According to r²SCAN, Ga$_2$Al$_2$PSb$_3$ in No. 42 has a formation energy of -0.3 eV/atom.
At the r²SCAN level, Ba$_4$GeP in No. 123 (remark: doubtful) shows a resistivity from phonons at 300 K (in the basal plane) of 93.58 μΩ cm, a resistivity from phonons at 300 K (along c) of 107.0 μΩ cm, an electron-phonon coupling constant λ of 0.302 and an electrons' mean free path at 300 K of 4.160 nm.